Calculated properties

With r2SCAN, we obtain for the (111) face of rock-salt MnTe in Fm$\bar{3}$m, cubic (remark: may be polar) a surface energy σ of 1.23 J/m2. With r2SCAN, we obtain for the (10-10) surface of Ba3Ta4O12 in P-6m2 a surface energy σ of 0.95 J/m2. Calculations on the (112) face of Ca$_{5}$Ni$_{3}$ in I4/mcm, tetragonal (no spin) with r2SCAN yield a surface energy σ of 0.68 J/m2. With r2SCAN, we obtain for the (100) face of chalcopyrite CdSnAs$_{2}$ a surface energy σ of 0.61 J/m2.